With DD-PBE0 on HSE06 geometries, we obtain for Os on Hf's site in monoclinic HfO2 (space group P21/c) (charge +1, spin 3/2, about C1 symmetry, nucleus: Os with 6 O at 1.89 to 2.05 Å, part of the defect and with the most spin) (remark: transition-metal guests' couplings missed their lab check; much of the isotropic part may be the PAW potential's error; the PAW potential made test molecules' isotropic parts too large; the orbital term is left out, and may be large; the isotropic part lacks core polarization) an isotropic hyperfine parameter a of ¹⁸⁹Os of -323 MHz.